a parallel bilayer of InSe sliding from AbbA BccB to AbbA CaaC stacking (under a vertical pressure of 1 GPa, sites lettered from the bottom, anions in capitals) was studied in LDA (remark: not checked against measurements), where its shear-type domain boundary energy (Frenkel-Kontorova) equals 0.860 eV/nm, its tensile domain wall energy (Frenkel-Kontorova model) equals 1.439 eV/nm and its tensile domain wall width (Frenkel-Kontorova model) equals 4.32 nm.